Calculated properties

We ran r2SCAN+rVV10 on triclinic C<sub>6</sub>H<sub>5</sub>IN<sub>2</sub>O<sub>2</sub> (#2) and found that its first-order pressure coefficient of the electronic gap is -136 meV/GPa, its calculated hydrostatic deformation potential of the gap (dE_g/dlnV) is 1.86 eV, its calculated volume deformation potential of the minimum direct band gap is 1.67 eV and its B is 13.7 GPa.
When orthorhombic YNbIr<sub>2</sub>Sb<sub>2</sub> (#31) is calculated with DFT (r2SCAN), the first-order pressure coefficient of the electronic gap is -2.7 meV/GPa, the calculated hydrostatic deformation potential of the gap (dE_g/dlnV) is 0.38 eV, the calculated volume deformation potential of the minimum direct band gap is 0.35 eV and the B is 142 GPa.
We ran r2SCAN+U on trigonal ferric arsenate (#152) and found that its first-order pressure coefficient of the electronic gap is 17.5 meV/GPa, its calculated hydrostatic deformation potential of the gap (dE_g/dlnV) is -0.42 eV, its calculated volume deformation potential of the minimum direct band gap is -0.42 eV, its fractional change in magnetic moment per fractional change in volume is 0.00 and its B is 24.3 GPa.
When orthorhombic GeNF (#36) is calculated with r2SCAN+rVV10, the first-order pressure coefficient of the electronic gap is 23.3 meV/GPa, the calculated hydrostatic deformation potential of the gap (dE_g/dlnV) is -1.13 eV, the calculated volume deformation potential of the minimum direct band gap is -2.13 eV and the B is 48.5 GPa.
We ran r2SCAN+U on monoclinic Ca<sub>3</sub>Co<sub>2</sub>Si<sub>4</sub>O<sub>14</sub> (#8) and found that its first-order pressure coefficient of the electronic gap is 17.7 meV/GPa, its calculated hydrostatic deformation potential of the gap (dE_g/dlnV) is -1.34 eV, its calculated volume deformation potential of the minimum direct band gap is -1.49 eV, its fractional change in magnetic moment per fractional change in volume is 0.01 and its B is 75.5 GPa.
In the lab, LiTaO3 (R3c) shows a bulk modulus of 125.9 GPa (single crystal, 298 K, constant E, Reuss value from measured single-crystal elastic constants). When tetragonal lithium tantalate (#99) is calculated with DFT (r2SCAN), the first-order pressure coefficient of the electronic gap is 4.5 meV/GPa, the calculated hydrostatic deformation potential of the gap (dE_g/dlnV) is -0.70 eV, the calculated volume deformation potential of the minimum direct band gap is 1.74 eV and the B is 154 GPa.
We ran r2SCAN+U on K2NaCrO4 (I-4) and found that its first-order pressure coefficient of the electronic gap is 4.2 meV/GPa, its calculated hydrostatic deformation potential of the gap (dE_g/dlnV) is -0.16 eV, its calculated volume deformation potential of the minimum direct band gap is -0.55 eV, its fractional change in magnetic moment per fractional change in volume is 0.12 and its B is 38.7 GPa.
When monoclinic Ca<sub>2</sub>AgScSe<sub>4</sub> (#10) is calculated with DFT (r2SCAN), the first-order pressure coefficient of the electronic gap is -39.8 meV/GPa, the calculated hydrostatic deformation potential of the gap (dE_g/dlnV) is 2.42 eV, the calculated volume deformation potential of the minimum direct band gap is 1.27 eV and the B is 60.9 GPa.